First-principles data

At the rigid-ion Morse (force field) level, SnSiGe2O8 (P-1) shows a GH of 143.9 GPa, a Young's modulus (Voigt–Reuss–Hill average) of 366.5 GPa, a maximum zone-centre phonon frequency ω_max of the modelled cell of 957.1 1/cm, an E_mix (ref. SnGe3O8 and SnSi3O8, both C2/m) of 6.164 meV per atom, a Poisson's ratio from the Hill-averaged bulk and shear moduli of 0.274 and a polycrystalline longitudinal sound velocity of 8.791 km s⁻¹.